Computed values

Within ωB97M-V//r2SCAN+rVV10, the reaction Hf* + 4 F* + 4 Ga(NMe2)3(g) → Hf vacancy + Hf(NMe2)4(g) + 4 GaF(NMe2)2(g) at a top Hf atom (originally bonded to 6 F; already out on the surface, 6.3 Å from its lattice site) on F-terminated m-HfO2(-111) (18.3 F nm⁻²) (rebuilt surface, 1.31 nm² simulation cell) (remark: r2SCAN+rVV10 missed its lab check on which materials etch; the surface has many rebuilt forms, and lower ones may exist; the surface is metastable, as it has a lower form) is found to have an overall reaction energy per atom removed of 4.52 eV.